Crystal	Symmetry	System	Method	Remark	Specific surface energy [J m-2]
Ta4W3	Cm	(010) surface, 4.8 Å film	HSEsol	doubtful: it includes the strain energy of another functional's geometry	3.69